Formula  Space group  System  Method  Remark  A_iso(¹⁷⁷Hf) [MHz]  ¹⁷⁷Hf anisotropic hyperfine parameter b (A∥ = a + 2b) [MHz]
monoclinic HfO2  P21/c  Ca on Hf's site next to W on Hf's site, charge -2, spin 1, about C1 symmetry, nucleus: Hf with 7 O at 1.97 to 2.30 Å, 3.39 Å from the atom with the most spin  DD-PBE0 on HSE06 geometries  hardly checked against measurements for such a metal; the isotropic part lacks core polarization  4.17  0.48
ZrHfO4  Pc  complex of a magnesium-for-hafnium substitution and a carbon-for-oxygen substitution (MgHf–CO), polar orthorhombic phase, Hf and Zr in alternate (001) planes, charge -1, spin 1/2, on the O site with 2 Hf and 1 Zr at a mean 2.11 Å, about C1 symmetry, nucleus: Hf with 6 O at 2.10 to 2.38 Å and 1 C at 2.21 Å, 2.21 Å from the atom with the most spin  HSE06  the isotropic part lacks core polarization  98.3  8.13